DFT results

crystal	space group	theory	density of states at the Fermi energy including spin-orbit interaction [per eV per atom]
Ca2Pd2Pt	C2/c	r²SCAN	0.34